Compound & Space group & Functional & Result \\
\hline
Zr5ZnSn3 & P63/mcm & DFT-PBE & density 7.53 g/cm³; energy relative to competing phases -59 meV atom⁻¹; cohesion energy 5.21 eV/atom; total density of states (TDOS) at EF 0.73 per eV per atom \\
tetragonal InCo2Sc2 & P4/mbm & DFT (r2SCAN) & bulk modulus K 91 GPa \\
monoclinic CuGdS2 & P21/c & r2SCAN+D3 & largest atomic magnetic moment 6.97 Bohr magnetons; magnetization 0.00 T; FM stabilisation energy against the most favourable competing order -1 meV per magnetic atom \\
tetragonal Y2Rb2NF5 & P4/mmm & DFT (r2SCAN) & calculated minimum direct band gap 2.83 eV \\